## ZrRhAs [F-43m, no. 216]
PBEsol results
lattice constant a: 6.035 Å

## MgZn2S3 [Cmc21, no. 36]
r2SCAN results
lattice constant a: 11.64 Å
lattice constant b: 6.722 Å
lattice constant c: 6.317 Å

## Co2CuAl3 [P4/mmm, no. 123], nickel-on-copper substitution (Ni_Cu), 1 out of 4
r2SCAN results
lattice constant a: 2.816 Å
lattice constant c: 8.850 Å
mean distance from the doped site to its 14 nearest neighbours: 2.672 Å
change in volume per atom: -0.750 %

## MgSc2B6 [P6/mmm]
r2SCAN results
lattice constant a: 5.405 Å
lattice constant c: 3.518 Å
density: 3.341 g/cm³
mean distance to the nearest neighbour: 2.029 Å
mean distance from Sc to its 12 nearest neighbours: 2.515 Å

## AgSn2As3 [Cc, no. 9]
r2SCAN results
lattice constant a: 7.377 Å
lattice constant b: 12.91 Å
lattice constant c: 7.398 Å

## Ta2Pt [I4/mcm, no. 140]
r2SCAN results
lattice constant a: 6.396 Å
lattice constant c: 5.163 Å

## rocksalt cadmium(II) selenide
PBEsol results
lattice constant a: 5.640 Å

## ScBi2AlO6 [P21/c, no. 14], lead-on-bismuth substitution (Pb_Bi), 1 out of 8
r2SCAN results
lattice constant a: 5.451 Å
lattice constant b: 5.603 Å
lattice constant c: 9.516 Å
mean distance from the doped site to its 8 nearest neighbours: 2.571 Å
change in volume per atom: -0.004 %

## MnTi2S4 [C2/m, no. 12]
r2SCAN results
remark: doubtful
lattice constant a: 13.19 Å
lattice constant b: 3.478 Å
lattice constant c: 6.052 Å
density: 3.729 g/cm³
mean distance to the nearest neighbour: 2.460 Å
β of the conventional cell: 116.5 °

## wolframite-type GaTaO4 [P2/c], Co substituting for Ga, 1 in 4
r2SCAN results
lattice constant a: 4.566 Å
lattice constant b: 5.538 Å
lattice constant c: 4.958 Å
mean distance from the doped site to its 6 nearest neighbours: 1.931 Å
change in volume per atom: -1.447 %

## In5GaP4Sb2 [C222, no. 21]
r2SCAN results
lattice constant a: 6.043 Å
lattice constant b: 18.13 Å
lattice constant c: 6.043 Å

## InGaAsSb [P2221], Bi substituting for Sb, 1 in 8
r2SCAN results
lattice constant a: 6.128 Å
lattice constant b: 6.167 Å
lattice constant c: 6.109 Å
mean distance from the doped site to its 4 nearest neighbours: 2.774 Å
change in volume per atom: 0.606 %

## Sc4Rh2CuZn [R-3m, no. 166]
r2SCAN results
lattice constant a: 4.592 Å
lattice constant c: 22.50 Å
density: 6.241 g/cm³
mean distance to the nearest neighbour: 2.785 Å
shortest distance between two atoms: 2.772 Å

## Sr2GeO4 [Ama2], Y substituting for Sr (15-fold site), 1 in 8
HSE06 results
lattice constant a: 8.294 Å
lattice constant b: 9.146 Å
lattice constant c: 5.839 Å
mean distance from the doped site to its nearest neighbour: 2.210 Å
change in volume per atom: 1.343 %

## Pt2Al3 [P-3m1, no. 164], arsenic-on-platinum substitution (As_Pt), 1 out of 18
r2SCAN results
lattice constant a: 4.208 Å
lattice constant c: 5.250 Å
mean distance from the doped site to its 11 nearest neighbours: 2.893 Å
change in volume per atom: 1.039 %

## ScNbGe [I4/mmm, no. 139]
r2SCAN results
lattice constant a: 3.895 Å
lattice constant c: 14.93 Å

## B2 VRu [Pm-3m, no. 221], strontium-on-vanadium substitution (Sr_V), 1 out of 16
r2SCAN results
lattice constant a: 3.025 Å
mean distance from the doped site to its 8 nearest neighbours: 2.826 Å
change in volume per atom: 3.910 %

## L12 Fe3Ga [Pm-3m], Ti substituting for Ga, 11.1% Ti
PBEsol results
remark: doubtful
lattice constant a: 3.600 Å
mean distance from the doped site to its 12 nearest neighbours: 2.579 Å
change in volume per atom: 0.155 %

## Sn2Si3C2Ge3 [C2, no. 5], aluminum-on-tin substitution (Al_Sn), 1 out of 6
r2SCAN results
lattice constant a: 11.31 Å
lattice constant b: 5.250 Å
lattice constant c: 8.178 Å
mean distance from the doped site to its nearest neighbour: 2.039 Å
change in volume per atom: -1.463 %

## AsP [P21/m, no. 11]
r2SCAN+D3(BJ) results
lattice constant a: 4.573 Å
lattice constant b: 3.414 Å
lattice constant c: 5.933 Å

## CsNaHgS2 [Cmme, no. 67], lithium-on-mercury substitution (Li_Hg), 1 out of 6
r2SCAN results
lattice constant a: 6.510 Å
lattice constant b: 14.85 Å
lattice constant c: 6.285 Å
mean distance from the doped site to its 2 nearest neighbours: 2.279 Å
change in volume per atom: -1.120 %

## Zn2STe [P3m1, no. 156]
r2SCAN results
lattice constant a: 4.072 Å
lattice constant c: 26.69 Å

## Pt2CuAl [Pmmm, no. 47]
r2SCAN results
lattice constant a: 2.840 Å
lattice constant b: 3.431 Å
lattice constant c: 5.643 Å

## NiTeS [P3m1, no. 156]
r2SCAN+D3(BJ) results
lattice constant a: 3.603 Å
lattice constant c: 4.920 Å
density: 6.556 g/cm³
mean distance to the nearest neighbour: 2.391 Å
mean spacing of the layers: 4.920 Å